Computed values

Crystal & Symmetry & Case & Method & a [angstrom] & Density [g/cm3] & Average nearest-neighbor distance ⟨dNN⟩ [angstrom] \\
\hline
K2VBr6 & Fm-3m & spins ferromagnetic & GGA-PBEsol & 10.15 & 3.860 & 2.715 \\